r2SCAN predicts that NbO(PO4) (Pna2_1) has an rms atomic displacement of niobium per Cartesian direction at 0 K of 0.033 Å, an rms atomic displacement of phosphorus per Cartesian direction at 0 K of 0.038 Å and an rms atomic displacement of oxygen per Cartesian direction at 0 K of 0.063 Å.
r2SCAN+rVV10 predicts that orthorhombic SiSe2 (Ibam) has an rms atomic displacement of silicon per Cartesian direction at 0 K of 0.053 Å and an rms atomic displacement of selenium per Cartesian direction at 0 K of 0.052 Å.
r2SCAN gives TiSb2 (I4/mcm) an rms atomic displacement of titanium per Cartesian direction at 0 K of 0.042 Å and an rms atomic displacement of antimony per Cartesian direction at 0 K of 0.036 Å.
r2SCAN predicts that Dy2Pd2Cd (P4/mbm) has an rms atomic displacement of dysprosium per Cartesian direction at 0 K of 0.037 Å, an rms atomic displacement of palladium per Cartesian direction at 0 K of 0.043 Å and an rms atomic displacement of cadmium per Cartesian direction at 0 K of 0.045 Å.
r2SCAN predicts that YGaTeO6 (P-31c) has an rms atomic displacement of yttrium per Cartesian direction at 0 K of 0.036 Å, an rms atomic displacement of gallium per Cartesian direction at 0 K of 0.036 Å, an rms atomic displacement of tellurium per Cartesian direction at 0 K of 0.028 Å and an rms atomic displacement of oxygen per Cartesian direction at 0 K of 0.053 Å.
r2SCAN+U gives Cr3O4 (I4_1/amd) an rms atomic displacement of chromium per Cartesian direction at 0 K of 0.040 Å and an rms atomic displacement of oxygen per Cartesian direction at 0 K of 0.051 Å.
r2SCAN+rVV10 predicts that CsTmCoS3 (Cmcm) has an rms atomic displacement of cesium per Cartesian direction at 0 K of 0.048 Å, an rms atomic displacement of thulium per Cartesian direction at 0 K of 0.035 Å, an rms atomic displacement of cobalt per Cartesian direction at 0 K of 0.047 Å and an rms atomic displacement of sulfur per Cartesian direction at 0 K of 0.052 Å.
r2SCAN predicts that LiCuF4 (P2_1/c) has an rms atomic displacement of lithium per Cartesian direction at 0 K of 0.105 Å, an rms atomic displacement of copper per Cartesian direction at 0 K of 0.042 Å and an rms atomic displacement of fluorine per Cartesian direction at 0 K of 0.066 Å.
r2SCAN predicts that Ag6V2O5(AsO4)2 (C2/c) has an rms atomic displacement of silver per Cartesian direction at 0 K of 0.052 Å, an rms atomic displacement of vanadium per Cartesian direction at 0 K of 0.043 Å, an rms atomic displacement of arsenic per Cartesian direction at 0 K of 0.039 Å and an rms atomic displacement of oxygen per Cartesian direction at 0 K of 0.064 Å.
r2SCAN predicts that Ca2ZrO4 (Pbam) has an rms atomic displacement of calcium per Cartesian direction at 0 K of 0.045 Å, an rms atomic displacement of zirconium per Cartesian direction at 0 K of 0.034 Å and an rms atomic displacement of oxygen per Cartesian direction at 0 K of 0.055 Å.
r2SCAN+rVV10 predicts that C4H14F2N2O10P2U2 (P-1) has an rms atomic displacement of nitrogen per Cartesian direction at 0 K of 0.068 Å, an rms atomic displacement of hydrogen per Cartesian direction at 0 K of 0.134 Å, an rms atomic displacement of uranium per Cartesian direction at 0 K of 0.033 Å, an rms atomic displacement of carbon per Cartesian direction at 0 K of 0.070 Å, an rms atomic displacement of phosphorus per Cartesian direction at 0 K of 0.048 Å and an rms atomic displacement of oxygen per Cartesian direction at 0 K of 0.070 Å.
r2SCAN predicts that kappa-phase Zr9Mo4Co has an rms atomic displacement of zirconium per Cartesian direction at 0 K of 0.038 Å, an rms atomic displacement of molybdenum per Cartesian direction at 0 K of 0.035 Å and an rms atomic displacement of cobalt per Cartesian direction at 0 K of 0.045 Å.
r2SCAN gives Tb3WO6(BO3) (P6_3) an rms atomic displacement of terbium per Cartesian direction at 0 K of 0.031 Å, an rms atomic displacement of tungsten per Cartesian direction at 0 K of 0.026 Å, an rms atomic displacement of boron per Cartesian direction at 0 K of 0.051 Å and an rms atomic displacement of oxygen per Cartesian direction at 0 K of 0.055 Å.
r2SCAN predicts that Mg4V2O9 (P-3c1) has an rms atomic displacement of magnesium per Cartesian direction at 0 K of 0.051 Å, an rms atomic displacement of vanadium per Cartesian direction at 0 K of 0.039 Å and an rms atomic displacement of oxygen per Cartesian direction at 0 K of 0.054 Å.
r2SCAN predicts that Zr2S (Pnnm) has an rms atomic displacement of zirconium per Cartesian direction at 0 K of 0.035 Å and an rms atomic displacement of sulfur per Cartesian direction at 0 K of 0.046 Å.
r2SCAN+rVV10 predicts that Cs3Fe2S4 (Pnma) has an rms atomic displacement of cesium per Cartesian direction at 0 K of 0.050 Å, an rms atomic displacement of iron per Cartesian direction at 0 K of 0.047 Å and an rms atomic displacement of sulfur per Cartesian direction at 0 K of 0.058 Å.
r2SCAN gives Ba2TaN3 (C2/c) an rms atomic displacement of barium per Cartesian direction at 0 K of 0.039 Å, an rms atomic displacement of tantalum per Cartesian direction at 0 K of 0.029 Å and an rms atomic displacement of nitrogen per Cartesian direction at 0 K of 0.064 Å.
r2SCAN gives K2PdS2 (Immm) an rms atomic displacement of potassium per Cartesian direction at 0 K of 0.063 Å, an rms atomic displacement of palladium per Cartesian direction at 0 K of 0.039 Å and an rms atomic displacement of sulfur per Cartesian direction at 0 K of 0.055 Å.
r2SCAN gives La6IrO12 (R-3) an rms atomic displacement of lanthanum per Cartesian direction at 0 K of 0.033 Å, an rms atomic displacement of iridium per Cartesian direction at 0 K of 0.027 Å and an rms atomic displacement of oxygen per Cartesian direction at 0 K of 0.059 Å.
r2SCAN predicts that Ho2OSeF2 (P6_3/m) has an rms atomic displacement of holmium per Cartesian direction at 0 K of 0.030 Å, an rms atomic displacement of oxygen per Cartesian direction at 0 K of 0.052 Å, an rms atomic displacement of selenium per Cartesian direction at 0 K of 0.039 Å and an rms atomic displacement of fluorine per Cartesian direction at 0 K of 0.058 Å.
r2SCAN gives Cu2MnIn (Fm-3m) an rms atomic displacement of copper per Cartesian direction at 0 K of 0.051 Å, an rms atomic displacement of manganese per Cartesian direction at 0 K of 0.046 Å and an rms atomic displacement of indium per Cartesian direction at 0 K of 0.040 Å.
r2SCAN predicts that Ba5Ir2O9 (P321) has an rms atomic displacement of barium per Cartesian direction at 0 K of 0.038 Å, an rms atomic displacement of iridium per Cartesian direction at 0 K of 0.027 Å and an rms atomic displacement of oxygen per Cartesian direction at 0 K of 0.059 Å.
r2SCAN gives LaCuSeS (P2_1/c) an rms atomic displacement of lanthanum per Cartesian direction at 0 K of 0.037 Å, an rms atomic displacement of copper per Cartesian direction at 0 K of 0.054 Å, an rms atomic displacement of selenium per Cartesian direction at 0 K of 0.043 Å and an rms atomic displacement of sulfur per Cartesian direction at 0 K of 0.050 Å.
r2SCAN predicts that Cu2Nb8O21 (C2/m) has an rms atomic displacement of copper per Cartesian direction at 0 K of 0.056 Å, an rms atomic displacement of niobium per Cartesian direction at 0 K of 0.031 Å and an rms atomic displacement of oxygen per Cartesian direction at 0 K of 0.055 Å.